DFT results

ScTi₂VO₆ in R3, No. 146 by r2SCAN -> ΔE_f -3.23 eV/atom
LiHgI3 in P1 by r²SCAN+rVV10 -> ΔE_f -0.72 eV/atom
Co₃NiIr₂ in P-62m, No. 189 by r2SCAN -> ΔE_f -0.03 eV/atom
PbHg3S4 in I-42m by r2SCAN -> ΔE_f -0.25 eV/atom
Li₂BeGeS₄ in I-4, No. 82 by r2SCAN -> ΔE_f -1.09 eV/atom
CaCeNb2O8 in C2 by r2SCAN -> ΔE_f -3.26 eV/atom
La(SH)₂Cl in P2₁/m, No. 11 by r²SCAN+rVV10 -> ΔE_f -1.46 eV/atom
Mg10(CN2)9Br2 in P-3m1 by r²SCAN+rVV10 -> ΔE_f -0.83 eV/atom
Zr3BeSi3 in Cmcm by r2SCAN -> ΔE_f -0.83 eV/atom
BiAsO₃ in P2₁/c, No. 14 by r²SCAN+rVV10 -> ΔE_f -1.40 eV/atom
Sr₅CaIr₄O₁₈ in P1, No. 1 by r2SCAN -> ΔE_f -1.87 eV/atom
Mg₂V₅B₁₂ in R-3m, No. 166 by r2SCAN -> ΔE_f -0.62 eV/atom
Na2SeS4 in P21212 by rev-vdW-DF2 -> ΔE_f -0.50 eV/atom
NaLiCa₂Lu₂Si₂O₈F₄ in I4₁/acd, No. 142 by PBE0 -> ΔE_f -3.36 eV/atom
Mg₃AsN in R-3c, No. 167 by r2SCAN -> ΔE_f -0.89 eV/atom
Sn7Ge15IrO44(PO4) in P1 by r²SCANh -> ΔE_f -1.75 eV/atom